Compound & Symmetry & System & Method & Remark & Result \\
\hline
the reaction Al(CH3)3Br* + MoO2Br* → Al(CH3)2Br* + MoO2(CH3)Br* on Mo(110) & - & - & optB88-vdW//rev-vdW-DF2 & the same calculation in rev-vdW-DF2 missed its lab check; an adsorbate has partly split; a pose with a barely broken bond is lower; the path may rise further; only an estimate, as no saddle converged; a reactant or product has no intact minimum; further bonds break past the saddle & E_act vs. separately adsorbed reactants 0.98 eV \\
Ta & Im-3m & unsupported (110) film with a thickness of 1.4 nm, made, 6 atomic layers & r²SCAN & - & Fermi-level DOS per atom 1.18 states/(eV atom) \\
gas-phase dissociative ionization e⁻ + TiCl(OMe)2 → TiCl(OMe) + OCH3⁺ (rearranged) + 2 e⁻ & - & - & CCSD(T)//ωB97X-D3(BJ) & not checked against measurements & thermodynamic energy threshold E_thr at 0 K 11.97 eV \\
CuAu-I GaAlAs2 & - & interstitial W, an ordered alloy & r²SCAN & the spin is unsure; a lower state may be missing & local magnetic moment on the W atom in charge state +1, within its PAW sphere 0.68 Bohr magnetons \\
(2×1)-reconstructed Ge(100) surface with each dimer atom capped by a single H & - & etch step (*Ge)2(*GeH)GeF + HCl(g) → (*Ge)(*GeH)GeClF + *GeH (HCl breaking the Ge-Ge back bond), 1.28 nm² cell & rev-vdW-DF2//r2SCAN+rVV10 & r2SCAN+rVV10 missed its lab check on barriers & activation energy from the adsorbed state 1.42 eV; saddle-point energy relative to the separated-reactant asymptote 1.03 eV; reverse activation barrier 1.13 eV; effective activation energy E_a,eff (greatest rise from any state to any later state) 1.42 eV \\
a-InGaZnO4 & - & Zn atom (bonded to 4 O; to 3 O without the defect; 2.62 Å from the defect) at an O vacancy (charge +2; the missing O was bonded to 1 Ga and 2 Zn; nearest metals Zn at 1.9 Å, Ga at 2.1 Å, Zn at 2.6 Å, Zn at 2.8 Å and Zn at 3.3 Å) & r²SCAN & not checked against measurements; a learned potential made the glass; without the cell's charged background, about 0.2 eV higher per unit of positive charge; with the core hole its sign may differ & ΔE_B(Zn 1s, initial state) with respect to the pristine-film Zn average 0.49 eV; ΔE_B(Zn 1s, initial state) with respect to the same site in the defect-free cell -0.32 eV \\
bare a-HfO2 & - & MoO2Cl2 adsorbed on a full inhibitor layer of (dimethylamino)trimethylsilane (bound by SiMe3(NMe2) → SiC3H9* + C2H6N*; 0.8 per nm²), 1.19 nm² cell, gas at 10 Pa & transition-state theory on HSE06-D3(BJ)//r2SCAN+rVV10 & not checked against measurements; one patch of a glass that a learned potential made; with estimated vibrations & log10(equilibrium coverage) of the molecularly adsorbed species at 400 °C, as a fraction of sites and with reactions neglected -0.7 \\
α-cristobalite SiO2(101) with 4.9 single silanols per nm² & - & C atom (in C7H12HfNS; bonded to 3 H and N; one of 2 alike) of the adsorbed product of the step O-Hf(C5H5)(NMe2)2* + H2S → O-Hf(C5H5)(NMe2)(SH)* + HNMe2 (earlier: HfCp(NMe2)3 binds at O-H and loses NMe2 as HNMe2), coverage 0.61 per nm² & PBEsol ΔSCF on r2SCAN+rVV10 geometries & not checked against measurements; the product may have lower forms & C 1s core-level shift (CLS) from the C site with 3 H and one N as bonded neighbors in gas-phase Hf(C5H5)(NMe2)3 0.26 eV \\
aqueous cleavage of the In-O bond of In(OH)2(H2O)-OSn(OH)3 (a cluster model of an oxide of In, Ga, Zn or Sn, such as IGZO or ITO) by oxalic acid & - & 3 further explicit waters, etchant at 1 mol/L, a path on which the metal first binds the new group & ωB97M-V/SMD//B3LYP-D4 & this method missed its lab check; the metal has fewer neighbors than in many solids, so may react far more easily than its film; the metal may hold too few waters; ωB97M-V's barriers on metals are below measured ones; forms with a further bridge, which can be much lower, were left out & Δ‡G at 25 °C (greatest increase from the reactants or any preceding local minimum) 55.5 kJ/mol; log10 of the per-bond transition state theory rate in s⁻¹ at 25 °C in 1 M etchant 3.1 \\
reaction Co(iPr-amd)2(g) + Si2H6(g) → CoSi2(s) + 2 CH3CCH(g) + 4 CH3CN(g) + C2H4(g) + 8 H2(g) & - & iPr-amd: N,N'-diisopropylacetamidinate & RPBE//rev-vdW-DF2 & this method missed its lab check, putting depositions too far uphill & ZPE-uncorrected reaction energy (electronic energies only) 6.50 eV; reaction free energy at 200 °C with each gas at 1 bar -4.23 eV; reaction free energy at 300 °C with each gas at 1 bar -6.09 eV; reaction free energy at 400 °C with each gas at 1 bar -7.96 eV \\
Si & - & N–Al defect pair (N_Si–Al_Si), charge -1, spin 1/2, about Cs symmetry, nucleus: Al with 1 N at 1.95 Å and 3 Si at 2.45 to 2.50 Å, part of the defect, 3.67 Å from the atom with the most spin & PBEsol on HSE06 geometries & - & ²⁷Al quadrupolar coupling constant -2.99 MHz; integrated spin magnetization in the atom's Voronoi volume 0.016 electrons \\
pristine AlN(10-10) after adsorption of 3.2 HCl/nm² & - & removal of one surface atom as AlCl3(g), 0.93 nm² cell & rev-vdW-DF2//r2SCAN+rVV10 & not checked against measurements; an upper bound & minimum removal energy over the sites sampled, any ligands coming from the surface 7.07 eV \\
amorphous In-Ga-Zn oxide (In:Ga:Zn = 1:4:1) & - & Ga atom (neighbours O at 1.88, 1.95, 1.96 and 2.17 Å; H at 1.58 Å; nearest metal Ga at 3.06 Å; 1.58 Å from the defect) at an O vacancy holding one H (charge +1; as H on metal; the missing O was bonded to 1 In and 2 Ga; nearest metals Ga at 1.9 Å, In at 2.5 Å, Ga at 2.9 Å, Ga at 2.9 Å and Ga at 3.3 Å) & HSE06 ΔSCF on r2SCAN geometries & not checked against measurements; a learned potential made the glass; without the cell's charged background, about 0.2 eV higher per unit of positive charge & Ga 2p XPS binding energy shift vs. the mean over Ga atoms in the defect-free film -0.32 eV \\
cubic In2O3 & - & substitutional P impurity at the O site, charge +1, atom: P with 1 O at 1.70 Å and 3 In at 2.34 to 2.53 Å, part of the defect & HSE06 ΔSCF on r2SCAN geometries & such values missed their lab check, which had only other elements & P 2p BE shift referenced to the phosphorus-on-indium defect with charge +2 -4.70 eV \\
ScAl7N8 & Cm & interstitial Ru, an ordered alloy & HSE06 & a lower state may be missing; this method missed its lab check on levels & zero-phonon line energy E_ZPL for capture of a hole by the defect with charge +1 3.27 eV; structural relaxation energy after a defect of charge +1 captures a hole 1.56 eV; peak photon energy emitted if hole capture by the +1 charge state is radiative 1.71 eV; emission FWHM at 300 K for hole capture in charge state +1 0.74 eV \\
ZnO (P63mc) with H on 2.08% of the O sites (8.8×10²⁰ cm⁻³) & - & periodic array of neutral dopants, at the undoped r2SCAN lattice, site symmetry 3m, no spin-orbit coupling & TASK on r2SCAN geometries & not checked against measurements; another form is close in energy, and other methods may prefer it & valence-band shift ΔE_v relative to the undoped crystal, aligned at the host cores -0.033 eV; spectral weight retained by the valence band edge 91 %; percentage contribution of hydrogen to the valence band maximum (VBM) 0.0 %; CBM shift upon doping, with host-core alignment 0.089 eV; band-unfolding weight of the CBM state 97 %; fraction of the conduction band edge state on hydrogen 1.7 % \\
wurtzite ZnO & P63mc & Cu on Zn's site next to N on O's site, charge 0, spin 1, about C1 symmetry, nucleus: Zn with 1 N at 1.96 Å and 3 O at 1.97 to 2.00 Å, 3.16 Å from the atom with the most spin & PBEsol on HSE06 geometries & the isotropic part lacks core polarization & ⁶⁷Zn Fermi contact parameter a -7.20 MHz; ⁶⁷Zn anisotropic hyperfine constant b (A∥ = a + 2b) 1.33 MHz \\
a-InGaZnO (In:Ga:Zn = 1:3:6) & - & O atom (neighbours Ga at 1.84 Å (which has 3 O), Ga at 1.87 Å (4 O), Zn at 1.97 Å (5 O); 2.88 Å from the defect) at an O vacancy holding two H (charge 0; as two H on metals; the missing O was bonded to 1 In, 1 Ga and 1 Zn; nearest metals Ga at 2.2 Å, Zn at 2.2 Å, In at 2.3 Å, Zn at 3.3 Å and Zn at 3.5 Å) & LAK on r2SCAN geometries & such values missed their lab check; a learned potential made the glass & ¹⁷O quadrupolar coupling constant C_Q 4.14 MHz; electric field gradient asymmetry parameter 0.57 \\
Ir(111)-(2×2)-O (θ = 1/4, fcc sites) & - & Al atom (bonded to 3 C, and to O of the surface) of intact adsorbed AlEt3, coverage 0.98 per nm² & r2SCAN on r2SCAN+rVV10 geometries & at best metastable, as a reacted form is lower & ground-state QTAIM charge of Al 2.31 e; Al Bader charge (core-hole state, incl. hole charge) 2.40 e; core-hole-induced increase in the adsorbate's Bader electron count (overestimates CT) 0.53 \\
gas-phase dissociation GeF4(NHMe2)⁻ (in loosely held pieces) → GeF3(NHMe2) + F⁻ & - & - & ωB97M-V//ωB97X-D3(BJ) & not checked against measurements & dissociation energy (T = 0 K) 2.81 eV \\
a-Al2O3 (7.2 OH/nm²) & - & reaction C10H23OSi* + H* → C10H24OSi at a full inhibitor layer of (dimethylamino)dimethyl(octyl)silane (bound by SiMe2(nOct)(NMe2) + H* → SiC10H23* + C2H7N; 2.7 per nm²), 1.11 nm² cell & rev-vdW-DF2//r2SCAN+rVV10 & r2SCAN+rVV10 missed its lab check on layers' densities and losses; one patch of a glass that a learned potential made; the slab has a lower form & reaction energy to the adsorbed products 0.19 eV; ΔE_rxn (separated products) 1.68 eV; desorption energy of the gaseous by-product 1.50 eV \\
SiGe (F-43m) with B on 0.926% of the Si sites (2.2×10²⁰ cm⁻³) & - & ordered alloy, periodic array of neutral dopants, at the undoped r2SCAN lattice, no spin-orbit coupling & LAK on r2SCAN geometries & not checked against measurements & Fermi level position below the valence band maximum 0.133 eV; distance of the Fermi level below the bottom of the conduction band 1.235 eV \\
monoclinic (P21/c) ZrO2 with Yb on 12.5% of the cation sites and compensating vacancies on 3.12% of the O sites & - & stress-free, one quasi-random Zr28Yb4O62 cell & HSE06 & not checked against measurements & average high-frequency dielectric constant ε_∞ 4.36 \\
wurtzite-type Al0.67Sc0.33N with yttrium substituted on 2.08% of the cation sites & - & stress-free, one quasi-random Al31Sc16YN48 cell & HSE06 & the same calculation in r2SCAN+rVV10 missed its lab check & thickness coupling coefficient kt² 22.0 % \\